Calculated properties

CaP₄Th₃ in Pm3̄m by r2SCAN meta-GGA → E_form -1.7 eV/atom
AlAu₅Sc₂ in P4/mmm by r2SCAN meta-GGA → E_form -0.6 eV/atom
PdTe2 in Pa-3 by r2SCAN meta-GGA → E_form -0.3 eV/atom; vs experiment: PdTe2 (P-3m1): formation enthalpy -75.75 kJ/mol, or -0.2617 eV/atom (298.15 K, solution calorimetry)
BiSe₃Te in P2₁/m by r²SCAN+rVV10 → E_form -0.1 eV/atom
Cl₂N₄SZr₄ in R3̄m by r²SCAN+D4 → E_form -2.1 eV/atom
Cs3CuZnTe2I2 in I-4m2 by r2SCAN meta-GGA → E_form -1.2 eV/atom
GeO₂ in P3̄1m by HSE06 hybrid DFT → E_form -1.6 eV/atom; vs experiment: GeO2 (amorphous): formation enthalpy -128.4 kcal/mol, or -1.856 eV/atom (298 K)
C₂SiTi₃ in P6₃/mmc by r2SCAN meta-GGA → E_form -0.9 eV/atom
AgAuSe in Fddd by r²SCAN+D4 → E_form -0.1 eV/atom
F₃P in R3m by HSE06+D3 → E_form -2.4 eV/atom
BeGa₂O₄ in I4̄2d by DFT (PBEsol) → E_form -2.1 eV/atom
K5Ni6O12 in P1 by r²SCAN+U → E_form -1.2 eV/atom